Calculated properties

According to PBEsol, NaSr4B3N6 in Im-3m (fixed NaBa4B3N6 cell) has a calculated smallest valence-to-conduction band gap at the same k-point of 2.258 eV.